Computed values

[r2SCAN meta-GGA] amorphous BeZrO3 on 4H-SiC (remark: a learned potential made the glass): ρ (insulator) = 4.42 g/cc, electronic dielectric constant of the gate insulator = 3.89
[r2SCAN meta-GGA] 4H-SiC–amorphous Si0.8Ta0.2O2.1 interface (remark: a learned potential made the glass): ρ (insulator) = 3.26 g/cc, electronic dielectric constant of the gate insulator = 2.46
[r2SCAN meta-GGA] 4H-SiC–amorphous Y0.6Ti0.4O1.7 interface (remark: a learned potential made the glass): ρ (insulator) = 4.41 g/cc, electronic dielectric constant of the gate insulator = 4.08
[r2SCAN meta-GGA] 4H-SiC–amorphous Mg0.7Al0.3O1.15 interface (remark: a learned potential made the glass): ρ (insulator) = 2.89 g/cc, electronic dielectric constant of the gate insulator = 2.76
[r2SCAN meta-GGA] amorphous Nb0.7Hf0.3O2.35 on 4H-SiC (remark: a learned potential made the glass): ρ (insulator) = 4.47 g/cc, electronic dielectric constant of the gate insulator = 3.60
[r2SCAN meta-GGA] amorphous Zn0.8Si0.2O1.2 on GaN (remark: a learned potential made the glass): ρ (insulator) = 4.52 g/cc, electronic dielectric constant of the gate insulator = 3.34
[r2SCAN meta-GGA] 4H-SiC–amorphous Hf0.5Si0.5O1.22N0.52 interface (remark: a learned potential made the glass): ρ (insulator) = 6.02 g/cc, electronic dielectric constant of the gate insulator = 3.73
[r2SCAN meta-GGA] amorphous Si3N4 on 4H-SiC (remark: a learned potential made the glass): ρ (insulator) = 2.77 g/cc, electronic dielectric constant of the gate insulator = 3.87
[r2SCAN meta-GGA] GaN–amorphous Ga0.6Si0.4O1.03N0.44 interface (remark: a learned potential made the glass): ρ (insulator) = 3.77 g/cc, electronic dielectric constant of the gate insulator = 3.19
[r2SCAN meta-GGA] 4H-SiC–amorphous Al0.9Sc0.1O0.91N0.39 interface (remark: a learned potential made the glass): ρ (insulator) = 2.99 g/cc, electronic dielectric constant of the gate insulator = 3.32
[r2SCAN meta-GGA] amorphous Al0.8Ca0.2O1.02N0.25 on GaN (remark: a learned potential made the glass): ρ (insulator) = 2.82 g/cc, electronic dielectric constant of the gate insulator = 2.98
[r2SCAN meta-GGA] amorphous Hf1O1.22N0.52 on 4H-SiC (remark: a learned potential made the glass): ρ (insulator) = 9.63 g/cc, electronic dielectric constant of the gate insulator = 5.17
[r2SCAN meta-GGA] GaN–amorphous Al0.6Si0.4O1.24N0.31 interface (remark: a learned potential made the glass): ρ (insulator) = 2.58 g/cc, electronic dielectric constant of the gate insulator = 2.63
[r2SCAN meta-GGA] amorphous Zr0.6Ti0.4O2 on GaN (remark: a learned potential made the glass): ρ (insulator) = 4.58 g/cc, electronic dielectric constant of the gate insulator = 4.68
[r2SCAN meta-GGA] 4H-SiC–amorphous Al0.6Hf0.4O1.46N0.16 interface (remark: a learned potential made the glass): ρ (insulator) = 5.83 g/cc, electronic dielectric constant of the gate insulator = 3.47
[r2SCAN meta-GGA] GaN–amorphous Al0.6B0.4O1.5 interface (remark: a learned potential made the glass): ρ (insulator) = 2.36 g/cc, electronic dielectric constant of the gate insulator = 2.34